compound  system  method  remark  result
Mo(110)-(2×1)-O (0.5 ML, threefold hollow sites)  reaction HfCl4 → HfCl3* + Cl*, simulation cell cross-section 1.12 nm²  r²SCAN+rVV10  not checked against measurements  reaction energy to the adsorbed products, relative to the separated reactants -2.81 eV
clean Ru(0001)  reaction SiMe3(NMe2) → C5H14NSi* + H* (by C-H scission; SiMe3(NMe2) = (dimethylamino)trimethylsilane), simulation cell cross-section 1.01 nm²  r²SCAN+rVV10  not checked against measurements  adsorbed-product state energy with respect to the isolated reactants (with annealing of the surface) -2.25 eV